Computed values

GGA-PBEsol predicts that NaScSn2O6 [R3] has a mean electron effective mass of 0.39 electron masses.
TASK predicts that a 2D sheet of WMoO6 (+0.8% biaxial strain in its plane) has a mean electron effective mass of 0.64 electron masses.
rev-vdW-DF2 predicts that carbon dioxide [Pbcn] has a mean electron effective mass of 0.73 electron masses.
PBEsol+D3 gives Mg2CdZnTe4 [C2] a mean electron effective mass of 0.13 electron masses.
HLE17 predicts that Al4InGaP4As2 [Cm] has a mean electron effective mass of 0.17 electron masses.
MS2 predicts that YbAsO4 [I41/amd] (-3% uniaxial strain along [001]) has a mean electron effective mass of 0.41 electron masses.
LAK gives Sc6WO12 [R-3] (at 4.5 GPa) (remark: doubtful) a mean electron effective mass of 4.77 electron masses.
HSE06+D3(BJ) predicts that C14H12N2O4 [P-1] (remark: doubtful) has a mean electron effective mass of 2.61 electron masses.
r²SCAN predicts that KYIn2Cl6 [R3] (remark: doubtful) has a mean electron effective mass of 0.99 electron masses.
r²SCAN predicts that Cd3HgS4 [Pmm2] has a mean electron effective mass of 0.12 electron masses.
HSE gives Ca2Ti2SnO8 [C2/m] (-1.5% uniaxial strain along [001]) (remark: doubtful) a mean electron effective mass of 2.00 electron masses.
LDA gives C4H4I2HgN2 [C2/c] (on the lattice of C4H4Br2HgN2) a mean electron effective mass of 0.94 electron masses.
r²SCAN gives rubidium tetrachloroaurate(III) [P2_1/c] a mean electron effective mass of 1.11 electron masses.
GLLB-SC gives SrTa2O6 [P-31m] (-1.2% biaxial strain in the (10-10) plane) (remark: doubtful) a mean electron effective mass of 1.93 electron masses.
HSE predicts that Cd4ZnSe5 [I-4] has a mean electron effective mass of 0.11 electron masses.
r²SCAN predicts that MgCd2Zn2O5 [Cm] has a mean electron effective mass of 0.18 electron masses.
MS0 predicts that C26H16Se2 [P2_1/c] (remark: doubtful) has a mean electron effective mass of 1.52 electron masses.
r²SCAN predicts that RbZnCO3F [P-6m2] has a mean electron effective mass of 0.41 electron masses.
HSE predicts that barium metatantalate [C2/m] has a mean electron effective mass of 1.05 electron masses.
GGA-PBEsol predicts that AgCd2AlS4 [Aem2] has a mean electron effective mass of 0.16 electron masses.
GGA-PBEsol predicts that SrCaF4 [P4/mmm] (-2% biaxial strain in the (001) plane) has a mean electron effective mass of 0.57 electron masses.
r²SCAN predicts that Cu2TiSe2Te [Imm2] (+3% biaxial strain in the (001) plane, other dimensions held) (remark: doubtful: two programs disagree under PBEsol) has a mean electron effective mass of 1.54 electron masses.
HSE predicts that MgCd3Zn2S6 [P3m1] (on the lattice of MgCd3Zn2Se6) has a mean electron effective mass of 0.18 electron masses.
HSE predicts that Rb3RhH6 [Fm-3m] has a mean electron effective mass of 0.53 electron masses.
HSE predicts that Nb2Co2SiGe [P-4m2] (+1.2% uniaxial strain along [001]) (remark: doubtful) has a mean electron effective mass of 1.34 electron masses.
optB86b-vdW predicts that C8H32N4O16P4 [I-4] (at 2 GPa) has a mean electron effective mass of 1.16 electron masses.
MS0 predicts that PbMgSnS3 [P3m1] has a mean electron effective mass of 0.32 electron masses.
LDA predicts that Ca2B2SiO7 [P-421m] (+2% uniaxial strain along [100], other dimensions held) has a mean electron effective mass of 0.57 electron masses.
r²SCAN gives Sr2Ca4SeTe5 [C2/m] (-2% uniaxial strain along [010]) (remark: doubtful) a mean electron effective mass of 0.36 electron masses.
GGA-PBEsol gives Li7TaO6 [R3] (remark: doubtful) a mean electron effective mass of 2.39 electron masses.
HLE17 gives Cs3InF6 [I4/mmm] a mean electron effective mass of 0.67 electron masses.
LDA predicts that Ba4Ge2N4Br2ICl [P1] has a mean electron effective mass of 0.40 electron masses.